Computed values

MoS$_{2}$ monolayer with an H adatom density of 2.9 nm⁻², 1.40 nm² cell | r2SCAN+rVV10 | mean Bader charge before the modification (surface S bonded to 1 H of the added atoms) -0.66 e | mean Bader charge after the modification (surface S bonded to 1 H of the added atoms) -0.33 e | mean length of the intact back bonds to Mo before the modification (surface S bonded to 1 H of the added atoms) 2.403 Å | mean length of the intact back bonds to Mo after the modification (surface S bonded to 1 H of the added atoms) 2.673 Å
lanthanum-doped wurtzite Zn$_{0.67}$Mg$_{0.33}$O (12.5% of the cation sites) with 6.25% compensating cation vacancies, stress-free, one quasi-random Zn23Mg16La6O48 cell | DFT (LDA) (remark: not checked against measurements) | electromechanical coupling kt² 11.7 %
HfCp(NMe2)3 adsorbed on amorphous Si2N2O with 1.7 NH2, 3.4 OH and 3.4 NH per nm², coverage 0.85 per nm², intact | r2SCAN+rVV10 (remark: one small patch, and a learned potential made the glass; the surface is metastable, as it has a lower form) | net Bader charge on the adsorbate 0.02 e | vacuum level shift on adsorption -0.03 eV
gaseous RuO(OH), name: hydroxooxoruthenium | ωB97M-V//ωB97X-D3(BJ) (remark: a ground state's spin is unsure) | ground-state spin multiplicity 2
oxygen vacancy in low-density amorphous InGaZnO$_{4}$ (5.24 g/cm³), mean over samples | HSE06 (relaxed in HSE06) + transition-state theory with r2SCAN prefactors (remark: a learned potential made the glass; not checked against measurements) | log10 of the defect's diffusivity in cm²/s (at 100 °C, Fermi level at the conduction band minimum, with trapping at charge 0) -25.9 | log10 of the defect's diffusivity in cm²/s (at 200 °C, Fermi level at the conduction band minimum, with trapping at charge 0) -20.6 | log10 of the defect's diffusivity in cm²/s (at 300 °C, Fermi level at the conduction band minimum, with trapping at charge 0) -17.1 | log10 of the defect's diffusivity in cm²/s (at 400 °C, Fermi level at the conduction band minimum, with trapping at charge 0) -14.7
Ru [P6$_{3}$/mmc, hexagonal], I2 stacking fault on (0001), under 3% tensile strain along the plane's normal, counting the work against that constant stress | PBEsol on r2SCAN geometries (remark: not checked against measurements) | fault energy 505 mJ/m²
bare (110) face of RuAl, surface Ru atom (bonded to 6 Al and 4 Ru, and to C of the adsorbate; 0.1 Å above the adsorbate-free surface's top heavy atom) beside reacted COS (split into CO (on Ru) and S (on Al and Ru)), coverage 1.00 per nm² | r2SCAN on r2SCAN+rVV10 geometries (remark: other products may be lower) | Bader charge of Ru (ground state) -1.52 e | Bader charge of Ru (with the core hole, counting its charge) -1.46 e
Ta segregated at the fcc Cu Σ5 (310)[001] symmetric tilt GB, substituting for Cu, 1.24 solute atoms per nm² | r2SCAN + Landauer transport (remark: this method missed its lab check on pure metals' clean boundaries; may not be converged) | specific resistance added to the clean boundary's 0.204 fΩ m² | specific resistance 0.356 fΩ m² | mean electron reflection probability 29.0 % | Landauer conductance per area 0.8126 ×10¹⁵ S/m²
amorphous In-Ga-Zn oxide (In:Ga:Zn = 2:1:3), Ga atom (neighbours O at 1.82, 1.85 and 1.87 Å; H at 1.59 Å; nearest metal Zn at 3.03 Å; 1.59 Å from the defect) at an O vacancy holding one H (charge -1; as H on metal; the missing O was bonded to 1 In, 1 Ga and 2 Zn; nearest metals In at 1.9 Å, Ga at 1.9 Å, Zn at 2.4 Å, Zn at 2.4 Å and Zn at 3.4 Å) | LAK ΔSCF on r2SCAN geometries (remark: not checked against measurements; a learned potential made the glass; it may ionize in a larger cell; metals trap two of the electrons, and in HSE06 such forms are almost never as stable as charge +1; without the cell's charged background, about 0.2 eV higher per unit of positive charge) | core-level Ga 2p binding-energy shift (relative to its element's mean in the defect-free film) 0.13 eV
substitutional Al on the Ni site 3.8 Å below the Ni-terminated δ-Ni$_{2}$Si(100) surface, axes b < a < c, Al relaxes off the site | RPBE on rescaled rev-vdW-DF2 geometries (remark: the same calculation in rev-vdW-DF2 missed its lab check on pure metals; the clean slab may be magnetic; a host atom moved far off its site) | substitution energy (Al taken from solid Al, Ni returned to ferromagnetic solid Ni) 0.76 eV
gas-phase ion-pair formation e⁻ + GeH3(tBu) → GeH3⁻ + tBu⁺ + e⁻ | CCSD(T)//ωB97X-D3(BJ) (remark: not checked against measurements) | thermochemical threshold energy at 0 K 8.23 eV
Cl_O defect in a-In-Ga-Zn-O with a cation ratio of In:Ga:Zn = 1:3:6, at an O site originally bonded to Ga at 1.84 Å, Zn at 1.99 Å, Zn at 2.01 Å, Zn at 2.07 Å | DD-PBE0 (remark: a learned potential made the glass; not checked against measurements; one site in one model) | transition level below conduction band (+1/-1) -0.20 eV
ferroelectric o-phase (Pca21) Hf$_{0.5}$Zr$_{0.5}$O$_{2}$ (001) layer between two grounded B-terminated ZrB$_{2}$ (0001) contacts, 8 cation planes thick, ordered alloy, AlB2-type ZrB2 strained to fit the film, abrupt single-domain model, polarization counted from cubic fluorite | RPBE on r2SCAN+rVV10 geometries (remark: the same calculation in HSE06 missed its lab check) | electron barrier (interface that the polarization points away from) 1.78 eV | electron barrier (interface that the polarization points toward) 2.15 eV | hole barrier (interface that the polarization points away from) 2.42 eV | hole barrier (interface that the polarization points toward) 2.05 eV
gas-phase dissociative electron attachment e⁻ + HfCpMe2 → HfMe2⁻ + Cp | r2SCAN-D4//ωB97X-D3(BJ) (remark: not checked against measurements) | thermochemical threshold energy at 0 K 4.00 eV
ordered In$_{0.125}$Al$_{0.875}$N [Cm, monoclinic], Ti$_{i}$, an ordered alloy | r2SCAN with HSE06 band edges (remark: a lower state may be missing; an unsure finite-size correction; such peaks were too low in GaN) | emission peak if radiative (hole capture at charge +2) 1.47 eV
clean NiSi(010) (Pnma setting, b the shortest axis), surface Si atom (bonded to 4 Ni and Si, and to O of the adsorbate; level with the adsorbate-free surface's top heavy atom) beside intact adsorbed iPrOH, coverage 0.89 per nm² | r2SCAN+rVV10 (remark: the thin slab distorts; the surface is metastable, as it has a lower form) | shortest bond length Si-Ni 2.23 Å | longest bond length Si-Ni 2.41 Å | bond length Si-Si 2.45 Å | bond length Si-O (to the adsorbate) 1.85 Å
GaN [P6$_{3}$mc, hexagonal], wurtzite structure, in biaxial tension in (11-20), equal strains in the plane, free along its normal | RPBE | mean in-plane true stress (at 0.8% biaxial strain) 2.73 GPa | mean in-plane true stress (at 2% biaxial strain) 6.63 GPa | mean in-plane true stress (at 4% biaxial strain) 12.6 GPa | mean in-plane true stress (at 6% biaxial strain) 17.5 GPa | mean in-plane true stress (at 8% biaxial strain) 21.6 GPa | mean in-plane true stress (at 10% biaxial strain) 24.5 GPa
non-crystalline In-Ga oxide of metal composition In:Ga = 1:1, O atom (bonded to 1 In and 2 Ga; 3.00 Å from the defect) at an O vacancy holding one H (charge +1; as H on metal; the missing O was bonded to 1 In and 2 Ga; nearest metals Ga at 1.8 Å, Ga at 2.2 Å, In at 2.5 Å, Ga at 2.8 Å and In at 3.6 Å) | HSE06 on r2SCAN geometries (remark: such values missed their lab check; a learned potential made the glass) | quadrupole coupling C_Q of ¹⁷O 5.49 MHz
wurtzite AlN [P63mc], As on N's site, charge +1, spin 1/2, about C3v symmetry, nucleus: Al with 3 N at 1.85 to 1.86 Å and 1 As at 2.47 Å, 2.47 Å from the atom with the most spin | PBEsol on HSE06 geometries | quadrupole coupling eQVzz/h of ²⁷Al 17.3 MHz | net spin on the atom (in its Voronoi cell) 0.070 electrons
InPtLa [P-62m, hexagonal], r2SCAN structure | HSE06 + Boltzmann transport with a constant mean free path (remark: the same calculation in r2SCAN missed its lab check) | apparent carrier density from the size of the mean Hall coefficient at 295 K 2.41 ×10²² cm⁻³ | Hall mobility at 295 K per nm of mean free path 1.41 cm²/(V s)
periclase (MgO), C$_{i}$, neutral, 2 unpaired electrons, 1e20 defects/cm³ | PBEsol (partly with r2SCAN force constants) + T-matrix and Boltzmann transport (remark: the same calculation in r2SCAN missed its lab check; leaves out scattering by the defect's spin or reorientation) | lattice thermal conductivity at 200 K 54.5 W/(m K) | lattice thermal conductivity at 400 K 30.2 W/(m K) | lattice thermal conductivity at 600 K 20.3 W/(m K)
a-InGaZnO (In:Ga:Zn = 3:1:1), H atom (neighbours Ga at 1.59 Å (which has 3 O), In at 2.17 Å (5 O); nearest O at 2.72 and 2.76 Å) at an O vacancy holding one H (charge +1; as H on metal; the missing O was bonded to 2 In, 1 Ga and 1 Zn; nearest metals Ga at 1.9 Å, In at 2.4 Å, In at 2.5 Å, Zn at 2.6 Å and In at 3.4 Å) | LAK on r2SCAN geometries (remark: such values missed their lab check, which had only other elements; a learned potential made the glass) | quadrupole coupling C_Q of ²H 0.085 MHz | field-gradient asymmetry η 0.05
gaseous SiH2(OMe2), name: (dimethyl ether)dihydridosilicon | binary-encounter-Bethe (BEB) theory on Hartree-Fock orbitals with an ωB97M-V threshold (remark: not checked against measurements) | total electron-impact ionization cross section at 8 eV 0.135 Å² | total electron-impact ionization cross section at 10 eV 0.973 Å² | total electron-impact ionization cross section at 12 eV 1.78 Å² | total electron-impact ionization cross section at 15 eV 3.05 Å² | total electron-impact ionization cross section at 20 eV 5.36 Å² | total electron-impact ionization cross section at 30 eV 8.82 Å²
gaseous InH(NMe3), name: hydrido(trimethylamine)indium | ωB97M-V//ωB97X-D3(BJ) | ground-state spin multiplicity 1
dissociative ionization of gaseous GeH$_{3}$(NiPr$_{2}$) by electron impact to give GeH$_{3}$, rearranged NiPr$_{2}$⁺ and 2 outgoing electrons | B2GP-PLYP-D3(BJ)//ωB97X-D3(BJ) (remark: not checked against measurements) | thermochemical threshold energy at 0 K 8.05 eV
aqueous conversion of [In(C7H5O3)(OH)(H2O)4]⁺ (octahedral, singlet, ligand bound by 1 carboxyl O, protonated at phenolic O) to [In(C7H5O3)(OH)(H2O)3]⁺ (octahedral, singlet, ligand bound by 2 carboxyl O, protonated at phenolic O), balanced by liquid water; ligand, in any protonation state: salicylate | LC-ωPBE-D3(BJ)/SMD//B3LYP-D4 with no outer waters (remark: not checked against measurements) | standard Gibbs energy change at 25 °C 0.4 kJ/mol
Si(100)-(2×1), with one H on each dimer atom, band of the Si-Si stretch of Si bonded to three C and Si (mixed with the motion of the slab's own bonds; one mode per cell) at the reacting site after the step Si-H* + SiMe3Cl → Si-SiMe3* + HCl, 1.2 nm² cell | r2SCAN+rVV10 (remark: not checked against measurements; this method's intensities are noisy on Si and Ge, and weak ones by twofold or more; the product may have lower forms; less sure, as it couples to atoms that were held) | infrared intensity (per cell, field normal to the surface) 0.2 km/mol
formation of Ta(CH₃O)₂* and an adsorbed nitrogen atom from Ta(CH₃O)₂N* on nitrogen-terminated ε-TaN(101̄1) | r2SCAN+rVV10//rev-vdW-DF2 (remark: this method puts whole depositions too far uphill) | reaction energy (each species adsorbed separately) 1.18 eV
gaseous MoCl4I, name: tetrachloroiodomolybdenum | ωB97M-V without VV10//ωB97X-D3(BJ) | dipole moment 0.44 D
clean Si$_{0.75}$Ge$_{0.25}$(001)-(2×1) at the in-plane lattice constant of Si (−1.0% strain), reaction SiH2Cl2(g) → SiHCl2* + H* (dissociative adsorption; SiHCl2 goes to the Ge atom and H to the Si atom) at the two atoms of one dimer (bare Si and bare Ge), 2.36 nm² cell | RPBE//r2SCAN+rVV10 (remark: not checked against measurements; one random arrangement of the alloy) | adsorption energy before reaction (negative if bound) 0.18 eV | reaction energy (from the separated reactants to the product) -1.12 eV
aqueous-phase reaction between HCl and Si(OH)$_{2}$(SiH$_{3}$)$_{2}$ forming SiCl(OH)$_{2}$(SiH$_{3}$) and SiH$_{4}$, undissociated molecules at 1 mol/L in pure water, no explicit solvent | ωB97M-V/C-PCM//B3LYP-D4 (remark: checked against only a few measurements) | Gibbs energy of reaction at 25 °C -122.8 kJ/mol
one zinc atom on a free-standing, defect-free hexagonal BN monolayer | HSE06+rVV10 on r2SCAN+rVV10 geometries (remark: the same calculation in r2SCAN+rVV10 missed its lab check) | binding energy (at its deepest site, against the free atom, positive if bound) 0.14 eV | energy relative to the free atom (at the transition state for passing through) 7.76 eV